First-principles data

BLYP gives a neutral Mg vacancy defect in MgGa2 (space group Fd-3m) (Ga-rich case, periodic cell with 48 atoms) (remark: doubtful: it includes the strain energy of another functional's geometry) a formation enthalpy of 0.16 eV.

SOGGA predicts that a neutral Ru-on-Cu antisite in Ru2CoCu (space group P-6m2) (36-atom supercell, elemental reference states) (remark: doubtful: it includes the strain energy of another functional's geometry) has a formation enthalpy of -0.22 eV.

HSE06 predicts that a neutral Fe vacancy (site 3 of 3) in Li4NbFe3O12 (space group P2) (40-atom cell, from the pure elements) (remark: not the ground state; doubtful: it includes the strain energy of another functional's geometry) has a formation enthalpy of 11.84 eV.

PBEsol gives a neutral Al vacancy defect (site 1 of 5) in Al5PAs2Sb2 (space group R3m) (40-atom supercell, elemental reference states) (remark: doubtful) a formation enthalpy of 2.79 eV.

HSE06 predicts that a neutral Se vacancy defect (next to 1 Ga and 2 In) in a sheet of InGa3Se3S (32-atom supercell, elemental reference states) (remark: doubtful: it includes the strain energy of another functional's geometry) has a formation enthalpy of 2.03 eV.

r2SCAN gives a neutral Rh vacancy defect in Rh2PtNiAl4 (space group R-3m) (32-atom supercell, elemental reference states) a formation enthalpy of 1.41 eV.

OFR2 gives a neutral vanadium vacancy defect in TaVN (space group P3m1) (27-atom supercell, elemental reference states) (remark: doubtful: it includes the strain energy of another functional's geometry) a formation enthalpy of 2.63 eV.

r2SCAN gives a neutral Zr vacancy defect (5-fold site) in Zr5Sb3 (space group P63/mcm) (Zr-rich case, periodic cell with 32 atoms) a formation enthalpy of 1.04 eV.

HSE06 predicts that a neutral Au vacancy defect (site 1 of 7) in PdAu14In (space group Amm2) (32-atom supercell, elemental reference states) (remark: doubtful: it includes the strain energy of another functional's geometry) has a formation enthalpy of 0.52 eV.

PET-OMAD-S (machine-learned potential) gives a neutral Se vacancy defect (site 1 of 4) in Zn2SSe (space group Cm) (32-atom supercell, elemental reference states) a formation enthalpy of 3.18 eV.

WC gives a neutral O vacancy in CsC2O2 (space group C2/m) (40-atom cell, from the pure elements) (remark: doubtful: it includes the strain energy of another functional's geometry) a formation enthalpy of 4.51 eV.

SevenNet-0 (machine-learned potential) predicts that a neutral Sb vacancy defect (5-fold site) in Hf2SnSb3 (space group P-4m2) (24-atom supercell, elemental reference states) has a formation enthalpy of 2.05 eV.

AM05 gives a neutral As-on-Al antisite (site 4 of 7) in Al7P6As (space group R3m) (56-atom supercell, elemental reference states) (remark: doubtful: it includes the strain energy of another functional's geometry) a formation enthalpy of 2.43 eV.

PBEsol predicts that a neutral Ca vacancy defect in Ca2TiPt3Si4 (space group P-4m2) (30-atom supercell, elemental reference states) has a formation enthalpy of 3.92 eV.

PBEsol predicts that a neutral Sn vacancy defect (site 3 of 3) in Ag6Sn5 (space group C2/c) (Sn-rich case, periodic cell with 44 atoms) has a formation enthalpy of 1.20 eV.

PET-OMAD-S (machine-learned potential) predicts that a neutral S vacancy (next to 3 Hg and 1 Zn) in MgHg3Zn2S6 (space group Cm) (36-atom cell, from the pure elements) has a formation enthalpy of 1.59 eV.

HSE06 predicts that a neutral Ni-on-Ge antisite in Sr2NiGe (space group R3m) (28-atom supercell, elemental reference states) (remark: doubtful: it includes the strain energy of another functional's geometry) has a formation enthalpy of 1.68 eV.

PET-OMat-S (machine-learned potential) predicts that a neutral Bi vacancy defect in Ti3Bi (space group Pm-3n) (Ti-rich case, periodic cell with 32 atoms) has a formation enthalpy of 2.65 eV.

PBEsol predicts that a neutral Ge vacancy defect (site 4 of 7) in Ge11Si (space group R3) (Si-rich case, periodic cell with 48 atoms) has a formation enthalpy of 2.27 eV.

PET-OMat-S (machine-learned potential) predicts that a neutral Co vacancy defect (next to 9 Co and 3 Pd) in Co4PdNi (space group P-6m2) (54-atom supercell, elemental reference states) has a formation enthalpy of 1.54 eV.

SevenNet-0 (machine-learned potential) predicts that a neutral O vacancy defect in IrIn8O8 (space group I4/mmm) (34-atom supercell, elemental reference states) has a formation enthalpy of 2.94 eV.

optB88-vdW predicts that a neutral Ru-on-Ir antisite in Ru3Ir2Cu2Al3 (space group P-1) (30-atom cell, from the pure elements) (remark: doubtful: it includes the strain energy of another functional's geometry) has a formation enthalpy of 0.68 eV.

r2SCAN gives a neutral Li vacancy defect in CsLiI2 (space group P4/nmm) (64-atom supercell, elemental reference states) a formation enthalpy of 3.38 eV.

r²SCAN+rVV10 predicts that a neutral Cd vacancy (next to 4 Te) in PbCd2STe2 (space group P3m1) (24-atom cell, from the pure elements) (remark: doubtful: it relaxed to a cell whose proportions differ from the given one's by over 8%) has a formation enthalpy of 2.53 eV.